Ga diffusion along the Σ5(210)[001] STGB in fcc Rh
functional: RPBE
remark: the same calculation in r2SCAN missed its lab check
excess energy of Ga on a substitutional site over the most favorable Ga configuration there: 0.00 eV
energy of the Ga–vacancy pair on the Rh lattice sites above the Ga ground-state configuration there: 1.05 eV
energy difference between the Ga interstitial or interstitialcy and the most stable state of Ga there: 0.59 eV

Ga diffusion along the coincidence interface of Rh(111) with O-terminated α-quartz SiO2(0001), lattices matched 13:4 by surface cells, in-plane rotation 13.9°, SiO2 lattice strained to fit by -1.5% and -1.5%
functional: RPBE
remark: the same calculation in r2SCAN missed its lab check; an idealized interface
excess energy of Ga on a substitutional site over the most favorable Ga configuration there: 0.38 eV
energy of the Ga–vacancy pair on the Rh lattice sites above the Ga ground-state configuration there: 0.00 eV
energy difference between the Ga interstitial or interstitialcy and the most stable state of Ga there: 0.55 eV

gallium diffusion along the CSL heterointerface of Rh(111) and Al-terminated α-phase Al2O3(0001), lattices matched 3:1 by surface cells, in-plane rotation 30°, Al2O3 lattice strained to fit by -2.2% and -2.2%
functional: r²SCAN
remark: this method missed its lab check; an idealized interface; the cell's two interfaces act on each other across the thin layer
excess energy of Ga on a substitutional site over the most favorable Ga configuration there: 0.00 eV
energy of the Ga–vacancy pair on the Rh lattice sites above the Ga ground-state configuration there: 0.49 eV